DFT results

transition-state theory on RPBE//r²SCAN+rVV10 predicts that the ligand transfer O* + SOF2 → O-SOF* + F*, which hands F to a top Si atom (originally bonded to 4 O) on a-SiO$_2$, 1.4 free OH per square nanometre (simulation cell with a 1.45 nm² cross-section parallel to the surface) (remark: not checked against measurements; one patch of a glass that a learned potential made; the site is in a strained three-membered ring; the surface is metastable, as it has a lower form) has a log10 of the rate per empty site in s⁻¹ for gas-phase reactant at 1 Torr crossing the barrier at 150 °C of -18.6, a log10 of the rate per empty site in s⁻¹ for gas-phase reactant at 1 Torr crossing the barrier at 250 °C of -15.0 and a log10 of the rate per empty site in s⁻¹ for gas-phase reactant at 1 Torr crossing the barrier at 350 °C of -12.4. transition-state theory on r²SCAN+rVV10 predicts that the etch step Cl2(g) → Cl (held as an anion, near the surface but with no covalent bond to it) + Cl (on the site's neighbour Si), with the surface's Si-Si parted, and Si-H formed (the first reaction of Cl2 near the Si-Si chain bond of (*Si)(*SiH)2SiH) on Si(110) surface with each topmost Si atom bonded to one H atom (computational cell spanning 1.25 nm² in the surface plane) (remark: this method missed its lab check on barriers; a lower path may exist; another bond may react more easily; the path was followed in a higher electronic state) has a log10 reaction rate (s⁻¹ per free site, from gas, 1 Torr, 25 °C) of -5.9, a log10 reaction rate (s⁻¹ per free site, from gas, 1 Torr, 250 °C) of -1.9, a log10 reaction rate (s⁻¹ per free site, from gas, 1 Torr, 600 °C) of 0.4, a log10 of the rate constant in s⁻¹ for passage from the adsorbed state through the TS at 25 °C of 0.9 and a log10 of the rate constant in s⁻¹ for passage from the adsorbed state through the TS at 250 °C of 6.1.